formula, symmetry, system, method, remark, γ_surf [J m-2], measured
Na3SbS4, I-43m, "(001) surface, 7.1 Å film", DFT-LDA, doubtful: it includes the strain energy of another functional's geometry, 0.4, -
cubic K2PtBr6(111), No. 225, 5.8 Å film, PET-MAD-S 1.6 (machine-learned potential), -, 0.1, -
t-ZrO2(100), -, 3.6 Å film, GGA-PBE, doubtful: it includes the strain energy of another functional's geometry, 0.8, "ZrO2 (tetragonal, P42/nmc): mean surface energy = 0.9 J/m² (powder, nanostructure, surface enthalpy, nanocrystalline, area from XRD crystallite size, oxide melt solution calorimetry)"
PbSnSe2(11-20), No. 166, 8.7 Å film, GGA-PBE, -, 0.2, -
rutile VO2(001), -, 4.3 Å film, GGA-PBE, -, 1.5, -
Mo(111), -, 5.4 Å film, GGA-PBEsol, -, 3.4, "Mo (bcc, Im-3m): mean surface energy = 2.2 J/m²"
Tl3Pb(0001), No. 194, 11.2 Å film, rev-vdW-DF2, doubtful: it includes the strain energy of another functional's geometry, 0.4, -
B3 TiC(110), -, 5.0 Å film, GGA-PBEsol, -, 2.1, TiC (Fm-3m): mean surface energy = 1.19 J/m² (polycrystal)
CdAs, Pbca, "(010) surface, 11.7 Å film", GGA-PBEsol, -, 0.5, -
Ni2Al5(11-20), No. 166, 7.1 Å film, PET-OMat-S (machine-learned potential), -, 1.3, -
LiCu3(100), No. 139, 7.3 Å film, PBEsol+D3(BJ), doubtful: it includes the strain energy of another functional's geometry, 2.0, -
NaFeAs(100), No. 129, 5.8 Å film, r²SCAN, doubtful: it includes the strain energy of another functional's geometry, 1.1, -
zinc-blende HgSe(110), -, 17.4 Å film, PET-OMAD-S (machine-learned potential), -, 0.2, -
Ti3CN2(100), No. 12, 9.0 Å film, r²SCAN, -, 3.5, -
FeB-type HfSi(100), -, 13.7 Å film, r²SCAN, -, 2.6, -
HfSnO4(100), No. 65, 13.6 Å film, GGA-PBE, doubtful: it includes the strain energy of another functional's geometry, 0.9, -
TaWO4(110), No. 109, 9.8 Å film, r²SCAN, doubtful: it includes the strain energy of another functional's geometry, 1.4, -
NiIn2(100), No. 140, 9.5 Å film, GGA-PBEsol, -, 1.0, -
Au(110), -, 22.9 Å film, PET-OMAD-S (machine-learned potential), -, 1.2, Au (Fm-3m): mean surface energy = 1.4 J/m² (solid-vapor)
InAlP2(010), No. 8, 4.0 Å film, GGA-PBEsol, -, 0.7, -
Ti2GeSi3, C2, "(100) surface, 8.5 Å film", PET-MAD-S 1.6 (machine-learned potential), -, 1.8, -
brookite (TiO2), -, "(010) surface, 13.9 Å film", GGA-PBEsol, doubtful: it includes the strain energy of another functional's geometry, 1.1, "TiO2 (brookite, Pbca): mean surface energy = 1 J/m² (calorimetry)"
AlGaN2(100), No. 29, 11.0 Å film, GGA-PBEsol, doubtful: it includes the strain energy of another functional's geometry, 2.0, -
IrCu(11-20), No. 166, 4.0 Å film, GGA-PBEsol, -, 2.7, -
PtNiSi2(010), No. 26, 17.6 Å film, r²SCAN, -, 2.2, -
Fe2CoNi2, I4/mmm, "(110) surface, 7.0 Å film", EAM (force field), -, 1.8, -
CaCd2P2(11-20), No. 164, 8.6 Å film, PET-OMat-S (machine-learned potential), -, 0.7, -
Ga3Al2As5, R3m, "(11-20) surface, 8.1 Å film", PET-OMAD-S (machine-learned potential), -, 0.7, -
InGaAlP3(010), No. 44, 4.0 Å film, GGA-PBEsol, doubtful: it includes the strain energy of another functional's geometry, 0.7, -
RbGeCl3(100), No. 11, 10.9 Å film, PET-OMAD-S (machine-learned potential), -, 0.1, -
B2 SiRu(110), -, 4.1 Å film, GGA-PBE, doubtful: it includes the strain energy of another functional's geometry, 1.7, -
TaNbAsP, Imm2, "(010) surface, 5.1 Å film", PET-MAD-S 1.6 (machine-learned potential), -, 2.7, -